According to r²SCAN, Co2Tc4Ti5 (Cmcm, no. 63) has a mass per unit volume of 7.97 g/cm^3, a ΔE vs. competing phases of 24 meV per atom, an E_coh of 5.74 eV/atom and a DOS at EF of 0.49 per eV per atom.
At the r2SCAN+U level, Mg4O48P15SiV4 (P1, no. 1) shows a mass per unit volume of 3.00 g/cm^3, a ΔE vs. competing phases of 19 meV per atom and a DOS at EF of 0.18 per eV per atom.
At the r2SCAN+rVV10 level, HgCl2 (mercuric chloride) (P42/mnm, no. 136) shows a mass per unit volume of 5.47 g/cm^3, a ΔE vs. competing phases of 12 meV per atom and an E_coh of 1.95 eV/atom. As measured, HgCl2 (Pnma) has a density of 5.53 g/cm³ (given as specific gravity) and a cohesive energy of 125.8 kcal/mol (298 K).
According to r²SCAN, Al16Gd8La8O47 (Pm, no. 6) has a mass per unit volume of 6.93 g/cm^3, a ΔE vs. competing phases of 32 meV per atom and an E_coh of 6.76 eV/atom.